Q: What does r²SCAN give for L21 AlTiPd$_{2}$?
A: The ρ is 7.98 g/cm³, the decomposition energy ΔE$_{d}$ (compound minus competing phases) is -28 meV per atom, the crystal binding energy relative to isolated atoms is 4.89 eV atom⁻¹ and the DOS at E$_{F}$ is 0.82 per eV per atom.